r2SCAN gives ThTc2Ru2B4 (space group P-4, tetragonal) a formation energy from the elements of -0.5 eV atom⁻¹.

HSEsol gives CsLuSiS4 (space group P21) a formation energy from the elements of -1.6 eV atom⁻¹.